Within PBEsol, spinel In2O4Zn (Fd-3m) is found to have an atomic volume of 13 Å3/atom.

The (11-20) face of NbVC (niobium vanadium carbide) (P3m1) (7.5 Å film) was studied in PET-OMat-S (machine-learned potential), where its surface energy per unit area equals 2.9 J/m2.

Within PBEsol, the (10-10) face of intermetallic NiAg (R-3m) (6.2 Å film) is found to have a surface energy per unit area of 1.4 J/m2.

A Sb_Ge center (site 1 of 2) in GeSi6 (P1) (1 in 4) was studied in PBEsol, where its b-axis lattice constant equals 6.721 Å, its average distance from the impurity site to the 4 nearest atoms equals 2.575 Å and its per-atom volume change ΔV/V0 equals 1.126 %.

ZnCr2O4 (zinc chromium oxide) (I4_1/amd) was studied in PBEsol, where its largest local spin magnetic moment μ_spin equals 2.965 μB.

Within PBEsol+D3(BJ), ordered Si0.5Ge0.5O2 (Pnc2) (remark: doubtful: it includes the strain energy of another functional's geometry) is found to have a formation energy from the elements of -2.3 eV/atom.

Within PBEsol, Ta2W2CN3 (Fmm2) is found to have a formation energy from the elements of -0.8 eV/atom.

Within PBEsol+U, SrCaTi2O6 (strontium calcium titanium oxide) (Fm-3m) is found to have a bulk modulus K of 180 GPa.

A freestanding sheet of PdTiMoS6 (palladium titanium molybdenum sulfide) (Cm) (2 layers) was studied in PBE+D3(BJ), where its average nearest-neighbor distance equals 2.383 Å, its out-of-plane distance between the outermost atoms equals 9.264 Å and its average interlayer spacing equals 5.624 Å.

Within PBEsol, the (0001) surface of TiGe (P63/mmc) (10.1 Å film) (remark: doubtful: it includes the strain energy of another functional's geometry) is found to have a surface energy per unit area of 1.4 J/m2.

The (110) surface of β-HgS (F-43m) (8.3 Å film) was studied in HSE06, where its valence band maximum below the vacuum level equals 6.1 eV. As measured, HgS (phase not stated) has an ionisation energy of 5.9 eV (photoelectric threshold).

rock-salt ClRb was studied in PBEsol (remark: doubtful), where its direction-averaged hole mass mh (harmonic mean) equals 1.638 m_0.